DFT results

Q³ α-cristobalite SiO2(101) surface (4.9 SiOH nm⁻²), band of the Hf-Cl stretch of Cl bonded to Hf (mixed with the bend of OH bonded to C and Hf; one mode per cell) at the reacting site after the step O-HfCl3* + glycol → O-HfCl2(OCH2CH2OH)* + HCl (earlier: HfCl4 binds at O-H and loses Cl as HCl), cell area 1.6 nm²; r²SCAN+rVV10 (remark: such values missed their lab check in r2SCAN+rVV10; the product may have lower forms; less sure, as it couples to atoms that were held); wave number (harmonic) 358 1/cm